DFT results

crystal  symmetry  functional  result
AuCr2SbO4  P3  r²SCAN+U+rVV10  largest local moment 2.40 μB; saturation magnetic polarisation J_s 0.00 T; abs(P(E_F)) 1 %; energy by which FM order is favored over the best competing order -68 meV per magnetic atom
Ir2MnSn  Pmmm  r²SCAN  largest local moment 3.85 μB; saturation magnetic polarisation J_s 0.00 T; abs(P(E_F)) 0.00 %; energy by which FM order is favored over the best competing order -113 meV per magnetic atom
orthorhombic Fe5O8 (iron oxide)  Pmna, orthorhombic  r²SCAN+U  largest local moment 3.88 μB; saturation magnetic polarisation J_s 0.32 T; energy by which FM order is favored over the best competing order -253 meV per magnetic atom
hexagonal BaSr2Tc3O9 (barium strontium technetium oxide)  P63/mmc, hexagonal  HSE  largest local moment 1.57 μB; saturation magnetic polarisation J_s 0.00 T